Calculated properties

formula & space group & system & functional & calculated band gap [eV] \\
\hline
InSbSeTe$_{2}$ & R3m & - & r2SCAN+D3(BJ) & 0.36 \\
Co3Ni2 & P4/mmm & +2.25% biaxial strain in the (110) plane & HSE06 & 0.00 \\